Simulation summary

Q: What does GGA-PBEsol give for the (110) surface of frankdicksonite (BaF2) (film 4.3 angstroms in thickness)?
A: The valence band maximum below the vacuum level is 6.90 eV.

Q: What does r2SCAN+rVV10 give for a NiRhF6(10-10) slab (R-3, No. 148) (film 4.3 angstroms in thickness)?
A: The EA is 7.74 eV.

Task: estimate the r²SCAN result for a La3RhSe2(001) slab (I4/mmm, No. 139) (film 8.9 angstroms in thickness).
Answer: average nearest-neighbor distance ⟨dNN⟩ 2.866 Å, film thickness (nucleus to nucleus) 6.199 Å and shortest interatomic contact 2.640 Å

Task: estimate the r2SCAN+SOC result for Sc5GeTe4 (I4/m, No. 87) (remark: doubtful: it includes the strain energy of another functional's geometry).
Answer: E_f -1.28 eV per atom

Task: estimate the LDA result for a nanosheet of HfZrVS6 (R3, No. 146) (1L nanosheet).
Answer: vacuum work function 6.11 eV

Task: estimate the r²SCAN result for a Sc3Au2CuZn3(10-10) slab (P-62m, No. 189) (film 18.2 angstroms in thickness).
Answer: surface formation energy 1.61 J m-2

Task: estimate the LDA result for a Bi dopant on a Sb site (Bi_Sb) in α-MgAgSb (substituted fraction x = 1/8).
Answer: DOS near EF (about ±0.4 eV) 0.142 states/eV per atom

Task: estimate the PBEsol+DMFT result for Ti2Pt3Zn (C2/m, No. 12).
Answer: largest long-lived d-shell local moment in the paramagnetic state 0.497 μB, maximum short-time (τ = 0) d-shell moment 1.647 μB and mass enhancement m*/m 1.337